| Crystal | Space group | Case | Functional | Remark | Result |
|---|---|---|---|---|---|
| I1 Se8 V2 | I422 | +1.5% uniaxial strain along [110] | PBE | - | energy relative to the unstrained cell 0.232 meV/atom; uniaxial stress, positive in tension 0.247 GPa |
| Heusler TiFe₂Sn | - | -1% biaxial strain in the (001) plane | PBE | - | energy relative to the unstrained cell 3.303 meV/atom; mean in-plane stress, positive in tension -3.776 GPa |
| Hf1 S4 Sn1 | P3̄m1 | +2.4% biaxial strain in the (0001) plane | PET-OMat-S+D3(BJ) (machine-learned potential) | - | energy relative to the unstrained cell 12.63 meV/atom; mean in-plane stress, positive in tension 3.597 GPa |
| molybdomenite (lead(II) selenite) | - | +1.6% biaxial strain in the (001) plane | r2SCAN+rVV10 | - | energy relative to the unstrained cell 2.740 meV/atom; mean in-plane stress, positive in tension 1.668 GPa |
| C | Fd-3m | +1.5% biaxial strain in the (111) plane | non-SCC DFTB (tight binding) | - | energy relative to the unstrained cell 10.35 meV/atom; mean in-plane stress, positive in tension 18.72 GPa |
| ordered Sn₁.₅Ge₁.₅N₄ | Pm | +2.25% biaxial strain in the (001) plane | PBEsol | - | energy relative to the unstrained cell 7.732 meV/atom; mean in-plane stress, positive in tension 4.087 GPa |
| ordered GeZr₀.₅Ti₀.₅O₃ | R3m | -1.2% uniaxial strain along [0001] | PBEsol | - | energy relative to the unstrained cell 0.698 meV/atom; uniaxial stress, positive in tension -1.204 GPa |
| Ag2 Y1 | I4/mmm | +0.75% shear strain between [110] and [001] | MACE-MPA-0 (machine-learned potential) | - | energy relative to the unstrained cell 0.126 meV/atom; shear stress 0.245 GPa |
| Ge2 O6 Sn1 | C2 | -1% biaxial strain in the (010) plane | PBEsol | - | energy relative to the unstrained cell 0.862 meV/atom; mean in-plane stress, positive in tension -0.749 GPa |
| β-BiPd | - | +1% biaxial strain in the (001) plane | PBE | doubtful | energy relative to the unstrained cell 1.329 meV/atom |
| ordered Sn₀.₃₇₅Ge₀.₀₆₂₅Si₀.₅₆₂₅ | R3m | -1.5% uniaxial strain along [11-20], other dimensions held | GFN1-xTB (tight binding) | - | energy relative to the unstrained cell 1.209 meV/atom; uniaxial stress, positive in tension -1.144 GPa |
| ordered Ge₀.₅Si₀.₅O₂ | C222₁ | +1.2% shear strain between [010] and [100] | PET-OMAD-S (machine-learned potential) | - | energy relative to the unstrained cell 0.156 meV/atom; shear stress 0.278 GPa |
| ordered In₀.₄Ga₀.₆P | R3m | -2.25% biaxial strain in the (0001) plane | GFN1-xTB (tight binding) | - | energy relative to the unstrained cell 10.96 meV/atom; mean in-plane stress, positive in tension -3.401 GPa |
| Al2 Ga2 Ge1 O8 | C2/m | +2% uniaxial strain along [001] | PBEsol | - | energy relative to the unstrained cell 3.214 meV/atom; uniaxial stress, positive in tension 5.152 GPa |
| La4 O9 Y2 | C2/m | +3% biaxial strain in the (001) plane | PBE | - | energy relative to the unstrained cell 6.067 meV/atom; mean in-plane stress, positive in tension 2.014 GPa |
| Co1 Ni2 Si6 | P3̄m1 | +2.25% shear strain between [1-100] and [0001] | GFN1-xTB (tight binding) | - | energy relative to the unstrained cell 0.304 meV/atom; shear stress 0.310 GPa |